{"formula": "Y₃Zn₃In₂", "sg": "Cmcm, No. 63", "xc": "DFT-r2SCAN", "states at the Fermi level per eV per atom of its element (Y 4d)": 1.14, "states at the Fermi level per eV per atom of its element (Zn 3d)": 0.016, "states at the Fermi level per eV per atom of its element (In 5s)": 0.020, "states at the Fermi level per eV per atom of its element (In 5p)": 0.33}
{"formula": "Mn3Pt12Al", "sg": "P4/mmm", "xc": "DFT-r2SCAN", "states at the Fermi level per eV per atom of its element (Mn 3d)": 0.20, "states at the Fermi level per eV per atom of its element (Pt 5d)": 0.80, "states at the Fermi level per eV per atom of its element (Al 3p)": 0.094}
{"formula": "PdPt₇Bi₂As₂", "sg": "I4/mmm, No. 139", "xc": "DFT-r2SCAN", "states at the Fermi level per eV per atom of its element (Pd 4d)": 0.98, "states at the Fermi level per eV per atom of its element (Pt 5d)": 0.45, "states at the Fermi level per eV per atom of its element (Bi 6s)": 0.048, "states at the Fermi level per eV per atom of its element (Bi 6p)": 0.44, "states at the Fermi level per eV per atom of its element (As 4s)": 0.044, "states at the Fermi level per eV per atom of its element (As 4p)": 0.36}
{"formula": "Sr2SnBi2", "sg": "P4/mbm", "xc": "r²SCAN+rVV10", "states at the Fermi level per eV per atom of its element (Sr 4d)": 0.37, "states at the Fermi level per eV per atom of its element (Sn 5s)": 0.089, "states at the Fermi level per eV per atom of its element (Sn 5p)": 0.58, "states at the Fermi level per eV per atom of its element (Bi 6s)": 0.053, "states at the Fermi level per eV per atom of its element (Bi 6p)": 0.56}
{"formula": "LaCoSi₂", "sg": "R3̄m, No. 166", "xc": "DFT-r2SCAN", "states at the Fermi level per eV per atom of its element (La 5d)": 0.42, "states at the Fermi level per eV per atom of its element (La 4f)": 0.073, "states at the Fermi level per eV per atom of its element (Co 3d)": 0.63, "states at the Fermi level per eV per atom of its element (Si 3p)": 0.23}
{"formula": "ScZrAg₆", "sg": "C2/m, No. 12", "xc": "DFT-r2SCAN", "states at the Fermi level per eV per atom of its element (Sc 3d)": 1.01, "states at the Fermi level per eV per atom of its element (Zr 4d)": 1.30, "states at the Fermi level per eV per atom of its element (Ag 4d)": 0.056}
{"formula": "PuPd6Au", "sg": "P4/mmm", "xc": "DFT-r2SCAN", "states at the Fermi level per eV per atom of its element (Pu 6d)": 0.26, "states at the Fermi level per eV per atom of its element (Pu 5f)": 0.35, "states at the Fermi level per eV per atom of its element (Pd 4d)": 0.23, "states at the Fermi level per eV per atom of its element (Au 5d)": 0.14}
{"formula": "Mg₅Zn₄", "sg": "C2/m, No. 12", "xc": "DFT-r2SCAN", "states at the Fermi level per eV per atom of its element (Zn 3d)": 0.005}
{"formula": "Zr2FeIr9", "sg": "P4/mmm", "xc": "DFT-r2SCAN", "states at the Fermi level per eV per atom of its element (Zr 4d)": 0.26, "states at the Fermi level per eV per atom of its element (Fe 3d)": 0.35, "states at the Fermi level per eV per atom of its element (Ir 5d)": 0.69}
{"formula": "Ca₃CuAu₆Ge₄", "sg": "Imm2, No. 44", "xc": "DFT-r2SCAN", "states at the Fermi level per eV per atom of its element (Ca 3d)": 0.27, "states at the Fermi level per eV per atom of its element (Cu 3d)": 0.13, "states at the Fermi level per eV per atom of its element (Au 5d)": 0.10, "states at the Fermi level per eV per atom of its element (Ge 4s)": 0.056, "states at the Fermi level per eV per atom of its element (Ge 4p)": 0.43}
{"formula": "CoGaSn", "sg": "F4̄3m, No. 216", "xc": "DFT-r2SCAN", "states at the Fermi level per eV per atom of its element (Co 3d)": 1.08, "states at the Fermi level per eV per atom of its element (Ga 4s)": 0.041, "states at the Fermi level per eV per atom of its element (Ga 4p)": 0.32, "states at the Fermi level per eV per atom of its element (Sn 5s)": 0.033, "states at the Fermi level per eV per atom of its element (Sn 5p)": 0.34}
{"formula": "Rh₂CrAl", "sg": "Fm3̄m, No. 225", "xc": "DFT-r2SCAN", "states at the Fermi level per eV per atom of its element (Rh 4d)": 1.12, "states at the Fermi level per eV per atom of its element (Cr 3d)": 1.69, "states at the Fermi level per eV per atom of its element (Al 3p)": 0.13}
{"formula": "Rb₂HgPtBr₆", "sg": "Fm3̄m, No. 225", "xc": "r²SCAN+rVV10", "states at the Fermi level per eV per atom of its element (Hg 5d)": 0.002, "states at the Fermi level per eV per atom of its element (Pt 5d)": 0.25, "states at the Fermi level per eV per atom of its element (Br 4p)": 0.049}
{"formula": "SrCa₃Zn₈", "sg": "P3m1, No. 156", "xc": "DFT-r2SCAN", "states at the Fermi level per eV per atom of its element (Sr 4d)": 0.66, "states at the Fermi level per eV per atom of its element (Ca 3d)": 0.54, "states at the Fermi level per eV per atom of its element (Zn 3d)": 0.007}
{"formula": "Y2MgAu3", "sg": "P-3m1", "xc": "DFT-r2SCAN", "states at the Fermi level per eV per atom of its element (Y 4d)": 0.80, "states at the Fermi level per eV per atom of its element (Au 5d)": 0.072}
{"formula": "TaNbTe₄", "sg": "P6̄m2, No. 187", "xc": "r²SCAN+rVV10", "states at the Fermi level per eV per atom of its element (Ta 5d)": 0.83, "states at the Fermi level per eV per atom of its element (Nb 4d)": 0.58, "states at the Fermi level per eV per atom of its element (Te 5s)": 0.007, "states at the Fermi level per eV per atom of its element (Te 5p)": 0.14}